Calculated properties

With HSE06, we obtain for the (100) face of Ag8Sb (silver antimonide) (I4/mmm) (8.7 Å slab) a computed band gap of 0.00 eV.
Calculations on a Ru atom occupying a Rh lattice site in intermetallic RhCo3Al4 (P4/mmm) (site fraction 1/4) with BEEF-vdW yield a density of states within about 0.4 eV of the Fermi level of 0.440 states/eV per atom.
With PBEsol, we obtain for a neutral Zn vacancy (site 2 of 4) in intermetallic YSc3Zn8 (P3m1) (simulation box of 36 atoms) a density of states within about 0.4 eV of the Fermi level of 0.827 states/eV per atom.
Calculations on the (100) face of Zn6S5Te (C2) (17.4 Å slab) with LDA yield an ionization energy of 5.85 eV.
Calculations on a Sb atom occupying a P lattice site (site 2 of 2) in CaNa2P2O7 (P-1) (site fraction 1/8) with RS-DDH yield a computed widest gap near the Fermi level of 7.910 eV and a computed gap between filled and empty levels of 7.910 eV.
Calculations on ordered CoAl0.5Ga1.5 (Pn-3m) with SCAN (remark: doubtful: it includes the strain energy of another functional's geometry) yield a formation energy of -0.17 eV per atom.
Calculations on a Zn atom occupying a Cd lattice site (site 2 of 4) in Cd4MgS2Se3 (Cm) (site fraction 1/12) with r2SCAN yield a lattice constant a of 7.284 Å, a lattice constant b of 4.205 Å, a lattice constant c of 17.43 Å, a mean distance from the doped site to its 4 nearest neighbours of 2.414 Å and a change in volume per atom of -1.674 %.
With PBEsol+SOC, we obtain for Heusler InNi2U a density of states within about 0.2 eV of the Fermi level of 1.442 states/eV per atom.
Calculations on a neutral Zn-on-Ca antisite in Ca2AgZn4Ge3 (P-4m2) (30-atom cell) with r2SCAN+D3(BJ)-ATM yield a density of states within about 0.4 eV of the Fermi level of 0.235 states/eV per atom.
With HSE06, we obtain for AgHg2AlSe4 (silver mercury aluminum selenide) (I-42m) a lattice constant a of 6.098 Å, a lattice constant c of 11.65 Å, a density of 6.530 g/cm³, a mean distance to the nearest neighbour of 2.506 Å and a shortest distance between two atoms of 2.406 Å.
With HSE06, we obtain for Sn substituting for P in BSi2P (I-42d) (1 in 16) (remark: doubtful: it includes the strain energy of another functional's geometry) a substitution energy of 3.38 eV.
Calculations on a P atom occupying a Se lattice site in a sheet of Mo2S2SeTe (site fraction 1/6) with PBEsol (remark: doubtful) yield an ionization energy of 5.05 eV.
With PBEsol, we obtain for a neutral Ta vacancy in intermetallic Ta2CoAl3 (R-3m) (supercell size: 24 atoms, reference: pure elements) a formation energy of 3.64 eV.
Calculations on the (001) face of HfTiGe (hafnium titanium germanide) (I4/mmm) (14.7 Å slab) with PBEsol yield a work function of 3.41 eV.
With HSE12s, we obtain for the (001) face of TaVSi (tantalum vanadium silicide) (Pnma) (15.7 Å slab) a work function of 4.25 eV.
With r2SCAN, we obtain for the (110) face of AlGaNAs (Pmn21) (12.6 Å slab) (remark: doubtful: it includes the strain energy of another functional's geometry) a surface energy of 0.80 J/m².